tetragonal ZrHf2Ge2 (space group P4/mbm), using the Hf2VGe2 cell parameters | DFT (r2SCAN) | stiffness matrix element C33 271.3 GPa | stiffness matrix element C44 132.7 GPa | ν (Hill average) 0.260 | polycrystalline longitudinal sound velocity 5.607 km/s | transverse acoustic velocity vT in polycrystalline form 3.193 km/s | Debye temperature from elastic constants 409.7 K
tetragonal Ga2IrTi5 (space group I4/mmm) | DFT (PBEsol) | incompressibility 153 GPa